First-principles data

Compound	Case	Functional	d_min(Si–Co) [Å]	Maximum Si–Co bond length [Å]	Shortest Si–Si bond [Å]	Longest Si–Si bond [Å]
clean CoSi2(111) surface with Si–Co–Si trilayer termination	surface Si atom (bonded to 4 Co and 3 Si; 1.4 Å below the surface's top heavy atom; one of 9 alike)	r²SCAN+rVV10	2.30	2.31	2.60	2.61